Computed values

SrRu2P2 in I4/mmm was studied in DFT-HSE06, where its average DOS within approximately ±0.4 eV of the Fermi level equals 0.236 states/eV per atom.